Computed values

In3Ga2Sn2 (C2/m), (100) surface, thickness t = 10.2 Å | r2SCAN meta-GGA | density of states within about 0.2 eV of the Fermi energy: 0.462 states/eV per atom
Au9Sn (C2/m) | HSE06 hybrid DFT | density of states within about 0.2 eV of the Fermi energy: 0.250 states/eV per atom
CTa2, (11-20)-oriented film, approximately 8 Å thick, with Nb on the outermost Ta sites | DFT-LDA | density of states within about 0.2 eV of the Fermi energy: 0.618 states/eV per atom
Bi3SbTe2 (C2/c), (010) surface, thickness t = 13.9 Å | r2SCAN meta-GGA | density of states within about 0.2 eV of the Fermi energy: 0.490 states/eV per atom